DFT results

1. pseudocubic CdIn2Se4, Au substitutional on Cd (Au_Cd), 1 out of 4: PBEsol calculated widest gap near the Fermi level 0.437 eV, calculated gap between filled and empty levels 0.000 eV [measured: undoped CdIn2Se4 (α, P-42m): band gap = 1.55 eV (indirect, photoconductivity)]
2. TaTiB4 (P6/mmm), neutral vacancy on the Ta sublattice (V_Ta), 24-atom supercell: r2SCAN density of states within about 0.4 eV of the Fermi level 0.152 states/eV per atom
3. (100) W2MoSi6 surface (Fmmm), film thickness 6.8 Å: PBE mean distance to the nearest neighbour 2.551 Å, distance between the film's outermost nuclei 4.623 Å, shortest distance between two atoms 2.522 Å
4. WMo2Se6 (Cm), sheet, 1 layer: PBE+D3(BJ) electron affinity 3.65 eV